DFT results

compound & symmetry & theory & remark & magnetization M [μ_B/atom] \\
\hline
Ti2PN & Pbam, #55 & r2SCAN+rVV10 & - & 0.00 \\
NbCu4 & I-4, #82 & r2SCAN & - & 0.00 \\
Zn2Co3IrS8 & P-43m, #215 & r2SCAN & - & 0.00 \\
BiSc3Te6 & C2/m, #12 & r2SCAN+rVV10 & - & 0.00 \\
Mn2AlSi & I4/mmm, #139 & r2SCAN & - & 0.00 \\
Nb3Pd & Pm-3n, #223 & r2SCAN & - & 0.00 \\
MnBi2 & P-3m1 & r2SCAN+rVV10 & - & 0.00 \\
ZrFe5Ge & P4/nmm & r2SCAN & - & 1.86 \\
Ni3VO5 & Pbcm & r2SCAN+U & - & 0.00 \\
Ni2BeB3 & P63/mmc, #194 & r2SCAN & - & 0.00 \\
Na3CrF4 & Pm-3m, #221 & r2SCAN+U & - & 0.62 \\
Mn2VTe5 & C2/c, #15 & r2SCAN+rVV10 & - & 1.38 \\
SrAgNbO4 & C2/c, #15 & r2SCAN & - & 0.00 \\
GeV3OS4 & Pbam, #55 & r2SCAN+rVV10 & - & 0.00 \\
Fe3Sb2 & R-3m & r2SCAN+rVV10 & - & 1.60 \\
MgNb2N4 & Fd-3m & r2SCAN & - & 0.00 \\
CaHfSe3 & Pnma, #62 & r2SCANh & - & 0.00 \\
Y2O3 & Fddd, #70 & r2SCAN & - & 0.00 \\
Bi4OTe3IF3 & R-3m, #166 & r2SCAN+rVV10 & - & 0.00 \\
ZnGa2SiO6 & P2/m & r2SCAN & - & 0.00 \\
SrLa2NiTe5 & Pmmm & r2SCAN & - & 0.00 \\
MgGa2SnO6 & Pna21 & r2SCAN & - & 0.00 \\
Zn3O(Se2)(TeO3) & P213 & r2SCAN+rVV10 & - & 0.00 \\
CuNiFeKrS4 & P1, #1 & r2SCAN+rVV10 & the magnetic order is undecided & 0.12 \\
ZnPtCrO3 & P3m1, #156 & r2SCAN+U & the magnetic order is undecided & 0.50 \\
CuCoO3 & P-1, #2 & r2SCAN+U+rVV10 & - & 0.00 \\
Co3Pt4Sb & I4/mmm & r2SCAN & - & 0.00 \\
NaSr4Ru3O12 & P21/c & r2SCAN & the magnetic order is undecided & 0.15 \\
ZrPt3 & R-3m & MS2 & - & 0.00 \\
Sr2CuNiCoFeN4 & P-1, #2 & r2SCAN & - & 0.00 \\
Sc2VN3 & Immm & PBEsol & - & 0.00 \\
La2NbO4 & P4/n & r2SCAN & - & 0.00 \\